TiPo [P6₃/mmc], (101̄0)-oriented surface, 6.4-Å-thick slab; r2SCAN+SOC; theoretical Eg: 0.00 eV